First-principles data

When ScNiC (P42/mmc) is calculated with DFT (r2SCAN) (remark: metallic, and in good metals electrons carry most of the heat), the K/G is 2.10, the longitudinal wave speed cL is 7.32 km s⁻¹, the vt is 3.95 km s⁻¹, the mean sound speed is 4.41 km s⁻¹, the Debye temperature (ΘD) is 558 K and the minimum lattice thermal conductivity is 1.5 W/mK.
When Sr3SbP (P21/c) is calculated with r2SCAN+rVV10, the K/G is 1.79, the longitudinal wave speed cL is 3.88 km s⁻¹, the vt is 2.20 km s⁻¹, the mean sound speed is 2.44 km s⁻¹, the Debye temperature (ΘD) is 224 K and the minimum lattice thermal conductivity is 0.44 W/mK.